Simulation summary

compound	symmetry	system	theory	result
W$_2$HfN	P4/nmm	-	HSEsol	density of electronic states g(E) within roughly 0.4 eV on either side of the Fermi level 0.377 states/eV per atom
Bi$_2$Zn$_2$Sr	I4/mmm	-	SG4	density of electronic states g(E) within roughly 0.4 eV on either side of the Fermi level 0.327 states/eV per atom
Pt$_3$Pd$_3$Nb$_2$	Pmmn	2/2 superlattice	r²SCAN	density of electronic states g(E) within roughly 0.4 eV on either side of the Fermi level 0.486 states/eV per atom
Ga$_2$Ir	C2/m	-	vdW-DF-C09	density of electronic states g(E) within roughly 0.4 eV on either side of the Fermi level 0.268 states/eV per atom
Ag$_2$YbLiSb$_2$	P-3m1	-	HSE06	density of electronic states g(E) within roughly 0.4 eV on either side of the Fermi level 0.350 states/eV per atom
ZrTiPt2Si4	Amm2	1 + 1 superlattice	r2SCAN+SOC	density of electronic states g(E) within roughly 0.4 eV on either side of the Fermi level 0.287 states/eV per atom
TiScGe	P4/nmm	-	WC	density of electronic states g(E) within roughly 0.4 eV on either side of the Fermi level 0.896 states/eV per atom
Fe$_2$WMoTa$_4$	P4/mmm	1/1 superlattice	WC	density of electronic states g(E) within roughly 0.4 eV on either side of the Fermi level 0.720 states/eV per atom; spin polarization ratio near the Fermi energy 17.51 %; maximum spin magnetic moment on a single atom 0.886 Bohr magnetons